tetragonal Hg1 Mg1 Se4 Zn2 (I-42m) | DD-r²SCANH with spin-orbit coupling | difference between the lowest direct and fundamental band gaps (E_dir − E_g) in DD-r2SCANH: 0.00 eV
Tc2MnPd3 (P-62m) | r²SCAN | largest atom-resolved magnetic moment: 3.81 μB | saturation magnetic polarisation J_s: 0.00 T | abs(P(E_F)): 0.00 % | E(lowest non-FM order) − E(FM): -52 meV per magnetic atom
ReB2-type tungsten diboride | r²SCAN | magnetization M: 0.00 μB per atom
CsK(SH)(SeH) (P21) | r²SCAN+rVV10 | formation energy: -0.87 eV/atom
rhombohedral Lu3 O6 Ti1 (R-3) | r²SCAN+U (remark: the magnetic order is undecided) | largest atom-resolved magnetic moment: 0.72 μB | saturation magnetic polarisation J_s: 0.09 T | E(lowest non-FM order) − E(FM): 0.0 meV per magnetic atom
orthorhombic Cs2 Hf1 Na2 O4 (Ibam) | r²SCAN+rVV10 | mass density: 5.17 g/cm³ | cohesive energy of the solid: 4.72 eV/atom
rocksalt americium monotelluride | r²SCAN | bulk modulus B: 39 GPa
Nb8Rh8GaGe7 (F-43m) | r²SCAN | calculated band gap E_g: 0.00 eV